First-principles data

* baddeleyite (ZrO2), C incorporated on the O sublattice complexed with Ta incorporated on the Zr sublattice (C_O–Ta_Zr), charge 0, spin 1/2, on the O site with 4 Zr at a mean 2.21 Å, about C1 symmetry, nucleus: Zr with 6 O at 2.04 to 2.29 Å and 1 C at 2.35 Å, 2.35 Å from the atom with the most spin: PBEsol on HSE06 geometries (remark: hardly checked against measurements for such a metal; this charge is never the stable one; the isotropic part lacks core polarization) b(⁹¹Zr) (axial hf coupling, A∥ = a + 2b) -13.8 MHz
* w-AlN, Zr incorporated on the Al sublattice complexed with a vacant Al site (Zr_Al–Va_Al), charge 0, spin 1, about Cs symmetry, nucleus: Zr with 5 N at 1.95 to 2.57 Å, part of the defect, 4.27 Å from the atom with the most spin: PBEsol on HSE06 geometries (remark: the isotropic part lacks core polarization) b(⁹¹Zr) (axial hf coupling, A∥ = a + 2b) -0.73 MHz
* cubic Y2O3, Ca incorporated on the Y sublattice complexed with Zr incorporated on the Y sublattice (Ca_Y–Zr_Y), charge -1, spin 1/2, on the Y site with 6 O at a mean 2.28 Å and the Y site with 6 O at a mean 2.28 Å, about C1 symmetry, nucleus: Zr with 6 O at 2.14 to 2.29 Å, part of the defect and with the most spin: PBEsol on HSE06 geometries (remark: hardly checked against measurements for such a metal; the isotropic part lacks core polarization) b(⁹¹Zr) (axial hf coupling, A∥ = a + 2b) -8.80 MHz
* HfZrO4 (space group No. 7), La incorporated on the Hf sublattice complexed with W incorporated on the Hf sublattice (La_Hf–W_Hf), polar orthorhombic phase, Hf and Zr in alternate (001) planes, charge -2, spin 3/2, about C1 symmetry, nucleus: Zr with 7 O at 2.05 to 2.31 Å, 3.46 Å from the atom with the most spin: PBEsol on HSE06 geometries (remark: hardly checked against measurements for such a metal; the isotropic part lacks core polarization) b(⁹¹Zr) (axial hf coupling, A∥ = a + 2b) -0.51 MHz
* monoclinic HfO2, Zr incorporated on the Hf sublattice complexed with Zr incorporated on the Hf sublattice (Zr_Hf–Zr_Hf), charge -1, spin 1/2, about C1 symmetry, nucleus: Zr with 7 O at 2.09 to 2.30 Å, part of the defect and with the most spin: PBEsol on HSE06 geometries (remark: hardly checked against measurements for such a metal; the orbital term is left out, and may be large; the isotropic part lacks core polarization) b(⁹¹Zr) (axial hf coupling, A∥ = a + 2b) -9.14 MHz
* hexagonal La2O3, Zr incorporated on the La sublattice complexed with an O self-interstitial (Zr_La–O_i), charge +2, spin 1/2, about C1 symmetry, nucleus: Zr with 6 O at 2.05 to 2.33 Å, part of the defect, 2.33 Å from the atom with the most spin: r2SCAN on HSE06 geometries (remark: the isotropic part lacks core polarization; in a test radical the isotropic part was over 25% off the all-electron value) b(⁹¹Zr) (axial hf coupling, A∥ = a + 2b) 0.28 MHz
* α-Al2O3 (space group No. 167), Mg incorporated on the Al sublattice complexed with Zr incorporated on the Al sublattice (Mg_Al–Zr_Al), charge +1, spin 1/2, about C1 symmetry, nucleus: Zr with 6 O at 1.98 to 2.18 Å, part of the defect, 4.33 Å from the atom with the most spin: r2SCAN on HSE06 geometries (remark: the isotropic part lacks core polarization; in a test radical the isotropic part was over 25% off the all-electron value) b(⁹¹Zr) (axial hf coupling, A∥ = a + 2b) -0.63 MHz